First-principles data

DD-PBE0 predicts that KN$_3$ (R$\bar{3}$m) has a theoretical band gap of 7.8 eV.